{"compound": "gaseous Ni(OH)(dmamp)", "system": "name: (1-dimethylamino-2-methyl-2-propoxo)(hydroxo)nickel", "method": "G0W0@ωB97X-D3(BJ)//ωB97X-D3(BJ)", "remark": "not checked against measurements", "binding energy of occupied level 1 (counted from the highest, with levels of like energy grouped) [eV]": 8.7, "binding energy of occupied level 2 (counted from the highest, with levels of like energy grouped) [eV]": 9.1, "binding energy of occupied level 3 (counted from the highest, with levels of like energy grouped) [eV]": 9.2, "binding energy of occupied level 4 (counted from the highest, with levels of like energy grouped) [eV]": 9.3, "binding energy of occupied level 5 (counted from the highest, with levels of like energy grouped) [eV]": 9.8, "binding energy of occupied level 6 (counted from the highest, with levels of like energy grouped) [eV]": 9.9}
{"compound": "gaseous VI", "system": "name: vanadium monoiodide", "method": "G0W0@ωB97X-D3(BJ)//ωB97X-D3(BJ)", "remark": "not checked against measurements", "binding energy of occupied level 1 (counted from the highest, with levels of like energy grouped) [eV]": 7.4, "binding energy of occupied level 2 (counted from the highest, with levels of like energy grouped) [eV]": 8.1, "binding energy of occupied level 3 (counted from the highest, with levels of like energy grouped) [eV]": 9.0, "binding energy of occupied level 4 (counted from the highest, with levels of like energy grouped) [eV]": 9.3, "binding energy of occupied level 5 (counted from the highest, with levels of like energy grouped) [eV]": 9.6, "binding energy of occupied level 6 (counted from the highest, with levels of like energy grouped) [eV]": 9.9}
{"compound": "gaseous C2H5Cl", "system": "name: chloroethane", "method": "G0W0@ωB97X-D3(BJ)//ωB97X-D3(BJ)", "binding energy of occupied level 1 (counted from the highest, with levels of like energy grouped) [eV]": 11.2, "binding energy of occupied level 2 (counted from the highest, with levels of like energy grouped) [eV]": 13.4, "binding energy of occupied level 3 (counted from the highest, with levels of like energy grouped) [eV]": 13.7, "binding energy of occupied level 4 (counted from the highest, with levels of like energy grouped) [eV]": 14.4, "binding energy of occupied level 5 (counted from the highest, with levels of like energy grouped) [eV]": 15.8, "binding energy of occupied level 6 (counted from the highest, with levels of like energy grouped) [eV]": 16.6}
{"compound": "gaseous HfH2Cl", "system": "name: chlorodihydridohafnium", "method": "G0W0@ωB97X-D3(BJ)//ωB97X-D3(BJ)", "remark": "not checked against measurements", "binding energy of occupied level 1 (counted from the highest, with levels of like energy grouped) [eV]": 7.8, "binding energy of occupied level 2 (counted from the highest, with levels of like energy grouped) [eV]": 10.7, "binding energy of occupied level 3 (counted from the highest, with levels of like energy grouped) [eV]": 11.6, "binding energy of occupied level 4 (counted from the highest, with levels of like energy grouped) [eV]": 12.4, "binding energy of occupied level 5 (counted from the highest, with levels of like energy grouped) [eV]": 13.5, "binding energy of occupied level 6 (counted from the highest, with levels of like energy grouped) [eV]": 24.7}
{"compound": "gaseous GeClI3", "system": "name: chlorotriiodogermane", "method": "G0W0@ωB97X-D3(BJ)//ωB97X-D3(BJ)", "binding energy of occupied level 1 (counted from the highest, with levels of like energy grouped) [eV]": 10.0, "binding energy of occupied level 2 (counted from the highest, with levels of like energy grouped) [eV]": 10.6, "binding energy of occupied level 3 (counted from the highest, with levels of like energy grouped) [eV]": 11.7, "binding energy of occupied level 4 (counted from the highest, with levels of like energy grouped) [eV]": 13.1, "binding energy of occupied level 5 (counted from the highest, with levels of like energy grouped) [eV]": 13.6, "binding energy of occupied level 6 (counted from the highest, with levels of like energy grouped) [eV]": 17.2}
{"compound": "gaseous ZnEt(SiMe3)", "system": "name: ethyl(trimethylsilyl)zinc", "method": "G0W0@ωB97X-D3(BJ)//ωB97X-D3(BJ)", "binding energy of occupied level 1 (counted from the highest, with levels of like energy grouped) [eV]": 8.2}
{"compound": "gaseous SnI", "system": "name: tin monoiodide", "method": "G0W0@ωB97X-D3(BJ)//ωB97X-D3(BJ)", "remark": "not checked against measurements", "binding energy of occupied level 1 (counted from the highest, with levels of like energy grouped) [eV]": 7.0, "binding energy of occupied level 2 (counted from the highest, with levels of like energy grouped) [eV]": 9.8, "binding energy of occupied level 3 (counted from the highest, with levels of like energy grouped) [eV]": 10.0, "binding energy of occupied level 4 (counted from the highest, with levels of like energy grouped) [eV]": 14.1, "binding energy of occupied level 5 (counted from the highest, with levels of like energy grouped) [eV]": 14.8, "binding energy of occupied level 6 (counted from the highest, with levels of like energy grouped) [eV]": 20.8}
{"compound": "gaseous ScCl2Br", "system": "name: bromodichloroscandium", "method": "G0W0@ωB97X-D3(BJ)//ωB97X-D3(BJ)", "remark": "not checked against measurements", "binding energy of occupied level 1 (counted from the highest, with levels of like energy grouped) [eV]": 11.2, "binding energy of occupied level 2 (counted from the highest, with levels of like energy grouped) [eV]": 12.0, "binding energy of occupied level 3 (counted from the highest, with levels of like energy grouped) [eV]": 12.2, "binding energy of occupied level 4 (counted from the highest, with levels of like energy grouped) [eV]": 12.4, "binding energy of occupied level 5 (counted from the highest, with levels of like energy grouped) [eV]": 12.9, "binding energy of occupied level 6 (counted from the highest, with levels of like energy grouped) [eV]": 13.4}
{"compound": "gaseous SiBr", "system": "name: bromosilylidyne radical", "method": "G0W0@ωB97X-D3(BJ)//ωB97X-D3(BJ)", "remark": "not checked against measurements", "binding energy of occupied level 1 (counted from the highest, with levels of like energy grouped) [eV]": 7.5, "binding energy of occupied level 2 (counted from the highest, with levels of like energy grouped) [eV]": 10.8, "binding energy of occupied level 3 (counted from the highest, with levels of like energy grouped) [eV]": 11.3, "binding energy of occupied level 4 (counted from the highest, with levels of like energy grouped) [eV]": 11.6, "binding energy of occupied level 5 (counted from the highest, with levels of like energy grouped) [eV]": 15.4, "binding energy of occupied level 6 (counted from the highest, with levels of like energy grouped) [eV]": 16.0}
{"compound": "gaseous InMe2(NHMe)", "system": "name: dimethyl(methylamido)indium", "method": "G0W0@ωB97X-D3(BJ)//ωB97X-D3(BJ)", "binding energy of occupied level 1 (counted from the highest, with levels of like energy grouped) [eV]": 8.2}
{"compound": "gaseous MeNO2", "system": "name: nitromethane", "method": "G0W0@ωB97X-D3(BJ)//ωB97X-D3(BJ)", "binding energy of occupied level 1 (counted from the highest, with levels of like energy grouped) [eV]": 11.8, "binding energy of occupied level 2 (counted from the highest, with levels of like energy grouped) [eV]": 12.0, "binding energy of occupied level 3 (counted from the highest, with levels of like energy grouped) [eV]": 15.5, "binding energy of occupied level 4 (counted from the highest, with levels of like energy grouped) [eV]": 16.2, "binding energy of occupied level 5 (counted from the highest, with levels of like energy grouped) [eV]": 18.0, "binding energy of occupied level 6 (counted from the highest, with levels of like energy grouped) [eV]": 18.5}
{"compound": "gaseous ReBr5", "system": "name: rhenium pentabromide", "method": "G0W0@ωB97X-D3(BJ)//ωB97X-D3(BJ)", "remark": "not checked against measurements", "binding energy of occupied level 1 (counted from the highest, with levels of like energy grouped) [eV]": 9.2, "binding energy of occupied level 2 (counted from the highest, with levels of like energy grouped) [eV]": 9.8, "binding energy of occupied level 3 (counted from the highest, with levels of like energy grouped) [eV]": 10.1, "binding energy of occupied level 4 (counted from the highest, with levels of like energy grouped) [eV]": 10.2, "binding energy of occupied level 5 (counted from the highest, with levels of like energy grouped) [eV]": 10.4, "binding energy of occupied level 6 (counted from the highest, with levels of like energy grouped) [eV]": 10.5}
{"compound": "gaseous InMe2(NCO)", "system": "name: (isocyanato)dimethylindium", "method": "G0W0@ωB97X-D3(BJ)//ωB97X-D3(BJ)", "binding energy of occupied level 1 (counted from the highest, with levels of like energy grouped) [eV]": 9.9}
{"compound": "gaseous AsFCl2", "system": "name: dichlorofluoroarsine", "method": "G0W0@ωB97X-D3(BJ)//ωB97X-D3(BJ)", "binding energy of occupied level 1 (counted from the highest, with levels of like energy grouped) [eV]": 11.3, "binding energy of occupied level 2 (counted from the highest, with levels of like energy grouped) [eV]": 12.0, "binding energy of occupied level 3 (counted from the highest, with levels of like energy grouped) [eV]": 12.3, "binding energy of occupied level 4 (counted from the highest, with levels of like energy grouped) [eV]": 12.8, "binding energy of occupied level 5 (counted from the highest, with levels of like energy grouped) [eV]": 13.5, "binding energy of occupied level 6 (counted from the highest, with levels of like energy grouped) [eV]": 14.2}
{"compound": "gaseous MgBr", "system": "name: magnesium monobromide", "method": "G0W0@ωB97X-D3(BJ)//ωB97X-D3(BJ)", "remark": "not checked against measurements", "binding energy of occupied level 1 (counted from the highest, with levels of like energy grouped) [eV]": 7.9, "binding energy of occupied level 2 (counted from the highest, with levels of like energy grouped) [eV]": 10.3, "binding energy of occupied level 3 (counted from the highest, with levels of like energy grouped) [eV]": 11.3, "binding energy of occupied level 4 (counted from the highest, with levels of like energy grouped) [eV]": 11.7, "binding energy of occupied level 5 (counted from the highest, with levels of like energy grouped) [eV]": 22.8}
{"compound": "gaseous WF6(SMe2)", "system": "name: (dimethyl sulfide)hexafluorotungsten", "method": "G0W0@ωB97X-D3(BJ)//ωB97X-D3(BJ)", "remark": "not checked against measurements", "binding energy of occupied level 1 (counted from the highest, with levels of like energy grouped) [eV]": 10.8, "binding energy of occupied level 2 (counted from the highest, with levels of like energy grouped) [eV]": 12.7, "binding energy of occupied level 3 (counted from the highest, with levels of like energy grouped) [eV]": 13.6, "binding energy of occupied level 4 (counted from the highest, with levels of like energy grouped) [eV]": 14.0, "binding energy of occupied level 5 (counted from the highest, with levels of like energy grouped) [eV]": 14.1, "binding energy of occupied level 6 (counted from the highest, with levels of like energy grouped) [eV]": 14.5}
{"compound": "gaseous VCl3(OtBu)", "system": "name: (tert-butoxo)trichlorovanadium", "method": "G0W0@ωB97X-D3(BJ)//ωB97X-D3(BJ)", "remark": "not checked against measurements", "binding energy of occupied level 1 (counted from the highest, with levels of like energy grouped) [eV]": 9.2, "binding energy of occupied level 2 (counted from the highest, with levels of like energy grouped) [eV]": 11.1, "binding energy of occupied level 3 (counted from the highest, with levels of like energy grouped) [eV]": 11.2, "binding energy of occupied level 4 (counted from the highest, with levels of like energy grouped) [eV]": 11.4, "binding energy of occupied level 5 (counted from the highest, with levels of like energy grouped) [eV]": 12.1, "binding energy of occupied level 6 (counted from the highest, with levels of like energy grouped) [eV]": 12.2}
{"compound": "gaseous Bi(NH2)", "system": "name: amidobismuth", "method": "G0W0@ωB97X-D3(BJ)//ωB97X-D3(BJ)", "remark": "not checked against measurements", "binding energy of occupied level 1 (counted from the highest, with levels of like energy grouped) [eV]": 7.5, "binding energy of occupied level 2 (counted from the highest, with levels of like energy grouped) [eV]": 8.2, "binding energy of occupied level 3 (counted from the highest, with levels of like energy grouped) [eV]": 9.5, "binding energy of occupied level 4 (counted from the highest, with levels of like energy grouped) [eV]": 10.2, "binding energy of occupied level 5 (counted from the highest, with levels of like energy grouped) [eV]": 11.7, "binding energy of occupied level 6 (counted from the highest, with levels of like energy grouped) [eV]": 12.3}
{"compound": "gaseous MgPhCl", "system": "name: chloro(phenyl)magnesium", "method": "G0W0@ωB97X-D3(BJ)//ωB97X-D3(BJ)", "binding energy of occupied level 1 (counted from the highest, with levels of like energy grouped) [eV]": 9.2}
{"compound": "gaseous Bi(OMe)3", "system": "name: trimethoxobismuth", "method": "G0W0@ωB97X-D3(BJ)//ωB97X-D3(BJ)", "binding energy of occupied level 1 (counted from the highest, with levels of like energy grouped) [eV]": 10.0}
{"compound": "gaseous Cr(CO)4(OH2)", "system": "name: aquatetracarbonylchromium", "method": "G0W0@ωB97X-D3(BJ)//ωB97X-D3(BJ)", "remark": "not checked against measurements", "binding energy of occupied level 1 (counted from the highest, with levels of like energy grouped) [eV]": 7.3, "binding energy of occupied level 2 (counted from the highest, with levels of like energy grouped) [eV]": 7.5, "binding energy of occupied level 3 (counted from the highest, with levels of like energy grouped) [eV]": 13.4, "binding energy of occupied level 4 (counted from the highest, with levels of like energy grouped) [eV]": 13.5, "binding energy of occupied level 5 (counted from the highest, with levels of like energy grouped) [eV]": 14.5, "binding energy of occupied level 6 (counted from the highest, with levels of like energy grouped) [eV]": 14.9}
{"compound": "gaseous WCl4Br", "system": "name: bromotetrachlorotungsten", "method": "G0W0@ωB97X-D3(BJ)//ωB97X-D3(BJ)", "remark": "not checked against measurements", "binding energy of occupied level 1 (counted from the highest, with levels of like energy grouped) [eV]": 8.7, "binding energy of occupied level 2 (counted from the highest, with levels of like energy grouped) [eV]": 10.6, "binding energy of occupied level 3 (counted from the highest, with levels of like energy grouped) [eV]": 10.9, "binding energy of occupied level 4 (counted from the highest, with levels of like energy grouped) [eV]": 11.3, "binding energy of occupied level 5 (counted from the highest, with levels of like energy grouped) [eV]": 11.3, "binding energy of occupied level 6 (counted from the highest, with levels of like energy grouped) [eV]": 11.7}
{"compound": "gaseous MoCp(NH2)2", "system": "name: diamido(cyclopentadienyl)molybdenum", "method": "G0W0@ωB97X-D3(BJ)//ωB97X-D3(BJ)", "remark": "not checked against measurements; a ground state's spin is unsure", "binding energy of occupied level 1 (counted from the highest, with levels of like energy grouped) [eV]": 6.2, "binding energy of occupied level 2 (counted from the highest, with levels of like energy grouped) [eV]": 7.2, "binding energy of occupied level 3 (counted from the highest, with levels of like energy grouped) [eV]": 7.8, "binding energy of occupied level 4 (counted from the highest, with levels of like energy grouped) [eV]": 8.4, "binding energy of occupied level 5 (counted from the highest, with levels of like energy grouped) [eV]": 8.7, "binding energy of occupied level 6 (counted from the highest, with levels of like energy grouped) [eV]": 9.1}
{"compound": "gaseous GaF3(SMe2)", "system": "name: (dimethyl sulfide)trifluorogallium", "method": "G0W0@ωB97X-D3(BJ)//ωB97X-D3(BJ)", "binding energy of occupied level 1 (counted from the highest, with levels of like energy grouped) [eV]": 11.4}